ordered MgHf0.5Ti0.5O3 (space group #225)
functional: PBE
lowest optical-branch frequency at the BZ center (negative for an imaginary mode): -305.5 1/cm

ordered In0.125Ga0.125Al0.75N (space group #6)
functional: PET-MAD-S 1.6 (machine-learned potential)
lowest optical-branch frequency at the BZ center (negative for an imaginary mode): 104.0 1/cm

TiPd3Al2 (space group #164)
functional: PET-OMat-S (machine-learned potential)
lowest optical-branch frequency at the BZ center (negative for an imaginary mode): 68.31 1/cm

BaPbHf2O6 (space group P4/mmm)
functional: PBEsol
lowest optical-branch frequency at the BZ center (negative for an imaginary mode): -76.52 1/cm